Simulation summary

α-Al₂O₃, N-H pair (N(O)–Hᵢ), charge +1, spin 1/2, about C1 symmetry, nucleus: Al with 5 O at 1.78 to 1.99 Å and 1 N at 2.22 Å, 2.22 Å from the atom with the most spin
functional: HSE06
²⁷Al CQ: 4.22 MHz
asymmetry of the EFG tensor: 0.50
site spin magnetisation (Voronoi-cell integration): 0.009 electrons
s-projected spin magnetization within the atom's PAW sphere: -0.002 electrons
integrated p spin density inside the atomic PAW sphere: 0.001 electrons
Nd↑ − Nd↓ in the atom's PAW sphere: 0.004 electrons